Computed values

DFT (r2SCAN) run on orthorhombic Al1 In2 P3 in C222_1, Sn_In defect (site 1 of 2), 1 of 8 replaced finished: unit-cell edge length a = 5.804 Å, b-axis length = 17.15 Å, cell parameter along the c axis = 5.790 Å, avg. dopant–NN distance (4 neighbors) = 2.616 Å, relative change in mean atomic volume = 0.760 %
DFT (PBEsol) run on orthorhombic Fe1 Mo3 Nb4 in Pmmm, W_Mo defect (14-fold site), 1 of 12 replaced finished: unit-cell edge length a = 3.167 Å, b-axis length = 4.467 Å, cell parameter along the c axis = 8.901 Å, avg. dopant–NN distance (14 neighbors) = 2.918 Å, relative change in mean atomic volume = 0.109 %
DFT (r2SCAN) run on monoclinic Ni4 Pd3 Pt1 Si8 in Pm finished: unit-cell edge length a = 5.346 Å, b-axis length = 6.833 Å, cell parameter along the c axis = 5.847 Å
DFT (r2SCAN) run on rhombohedral O6 Sb1 Sr3 in R-3, Ba_Sr defect (site 1 of 2), 1 of 12 replaced finished: unit-cell edge length a = 6.136 Å, cell parameter along the c axis = 14.41 Å, avg. dopant–NN distance (6 neighbors) = 2.565 Å, relative change in mean atomic volume = 1.389 %
DFT (r2SCAN) run on rhombohedral Al1 N2 Sc1 in R3m finished: unit-cell edge length a = 3.252 Å, cell parameter along the c axis = 32.47 Å
DFT (r2SCAN) run on rhombohedral Cl3 In1 K1 in R-3, Ga_In defect (site 2 of 2), 1 of 8 replaced finished: unit-cell edge length a = 7.748 Å, cell parameter along the c axis = 17.75 Å, avg. dopant–NN distance (6 neighbors) = 2.968 Å, relative change in mean atomic volume = -1.634 %
DFT (r2SCAN) run on tetragonal Si4 Sn1 in I-4m2, Ge_Si defect (site 5 of 5), 1 of 40 replaced finished: unit-cell edge length a = 4.002 Å, cell parameter along the c axis = 28.50 Å, avg. dopant–NN distance (4 neighbors) = 2.435 Å, relative change in mean atomic volume = 0.222 %
DFT (r2SCAN) run on monoclinic Mo1 N6 Sc5 in C2/m finished: unit-cell edge length a = 5.443 Å, b-axis length = 9.416 Å, cell parameter along the c axis = 5.447 Å, density = 5.112 g/cm^3, average distance from each atom to its closest neighbor = 2.199 Å, angle β between the conventional lattice vectors a and c = 109.6 degrees
DFT (r2SCAN) run on monoclinic Cd2 Hg1 Mg1 Te4 in Pm, Cu_Mg defect, 1 of 4 replaced finished: unit-cell edge length a = 7.943 Å, b-axis length = 4.598 Å, cell parameter along the c axis = 7.953 Å, avg. dopant–NN distance (4 neighbors) = 2.597 Å, relative change in mean atomic volume = -1.950 %
DFT (r2SCAN) run on trigonal N4 Nb1 Ta1 Zr2 in P3m1 finished: unit-cell edge length a = 3.064 Å, cell parameter along the c axis = 11.12 Å
DFT (r2SCAN) run on tetragonal Co1 Cu1 Hf2 in P4/mmm finished: unit-cell edge length a = 3.180 Å, cell parameter along the c axis = 6.418 Å, density = 12.27 g/cm^3, average distance from each atom to its closest neighbor = 2.754 Å, mean bond length at the Cu site for 14-fold coordination = 2.956 Å
DFT (r2SCAN) run on TlBC4N4 in C2/c, Si substituting for C, 1 in 16 finished: unit-cell edge length a = 9.973 Å, b-axis length = 14.57 Å, cell parameter along the c axis = 7.145 Å, mean dopant–nearest-neighbour distance = 1.585 Å, relative change in mean atomic volume = 3.010 %
DFT (PBEsol) run on monoclinic Co2 Fe3 Ni7 in Pm finished: unit-cell edge length a = 4.943 Å, b-axis length = 3.469 Å, cell parameter along the c axis = 7.806 Å
DFT (r2SCAN) run on triclinic C5 Ta1 Ti5 in P-1 finished: unit-cell edge length a = 4.350 Å, b-axis length = 5.331 Å, cell parameter along the c axis = 6.158 Å
DFT (PBEsol) run on monoclinic Au1 Ca6 Zn5 in C2/m, In_Zn defect (next to 8 Ca), 1 of 15 replaced finished: unit-cell edge length a = 5.117 Å, b-axis length = 15.36 Å, cell parameter along the c axis = 7.214 Å, avg. dopant–NN distance (8 neighbors) = 3.193 Å, relative change in mean atomic volume = 0.930 %
DFT (r2SCAN) run on trigonal Co2 Si3 in P-3m1 finished: unit-cell edge length a = 3.801 Å, cell parameter along the c axis = 4.620 Å, density = 5.806 g/cm^3, average distance from each atom to its closest neighbor = 2.266 Å, shortest interatomic distance d_min = 2.254 Å